With vdW-DF, we obtain for AuCsS2 [P4/mbm] (remark: doubtful: it includes the strain energy of another functional's geometry) a formation energy per atom of -0.72 eV atom⁻¹.
Calculations on Zn2SnCdTe4 [I-4] with PET-OMat-S (machine-learned potential) yield a formation energy per atom of -0.34 eV atom⁻¹.
Calculations on Rh2LaSi2P [I4/mmm] with MS0 yield a formation energy per atom of -0.80 eV atom⁻¹.
Calculations on Pt3O8 [R-3] with r2SCAN yield a formation energy per atom of -0.24 eV atom⁻¹.
With rSCAN, we obtain for Na2ZnSiTe4 [I-4] (remark: doubtful: it includes the strain energy of another functional's geometry) a formation energy per atom of -0.61 eV atom⁻¹.
Calculations on B4AsBi3 [I-42m] with LDA (remark: doubtful: it includes the strain energy of another functional's geometry) yield a formation energy per atom of 0.63 eV atom⁻¹.
With r2SCAN+D3(BJ), we obtain for In2Y2SeS5 [Cm] a formation energy per atom of -1.58 eV atom⁻¹.
Calculations on TiTaC [P31m] with GAM yield a formation energy per atom of -0.20 eV atom⁻¹.